PbO [#39] by r²SCAN+rVV10 and r²SCAN -> average longitudinal optical (LO) phonon energy 37 meV
Na2PdSe2 [Cmc21] by r2SCAN meta-GGA -> average longitudinal optical (LO) phonon energy 21 meV
Sm3CuSnS7 [#173] by r2SCAN meta-GGA -> average longitudinal optical (LO) phonon energy 32 meV
B1 CsH by r²SCAN+rVV10 and r²SCAN -> average longitudinal optical (LO) phonon energy 90 meV
AlPSe4 [#15] by r²SCAN+rVV10 and r²SCAN -> average longitudinal optical (LO) phonon energy 44 meV
Pb2Bi2Se5 [#164] by r²SCAN+rVV10 and r²SCAN -> average longitudinal optical (LO) phonon energy 18 meV
YBO2Te [Cmc21] by r2SCAN meta-GGA -> average longitudinal optical (LO) phonon energy 38 meV
Ba2MgAs2 [#72] by r²SCAN+rVV10 and r²SCAN -> average longitudinal optical (LO) phonon energy 20 meV
Ca3Sb2 [#164] by r²SCAN+rVV10 and r²SCAN -> average longitudinal optical (LO) phonon energy 24 meV
Ba2CaSe3 [#164] by r²SCAN+rVV10 and r²SCAN -> average longitudinal optical (LO) phonon energy 25 meV
BiO2 [#15] by r2SCAN meta-GGA -> average longitudinal optical (LO) phonon energy 50 meV
CaSiAs2 [#122] by r2SCAN meta-GGA -> average longitudinal optical (LO) phonon energy 18 meV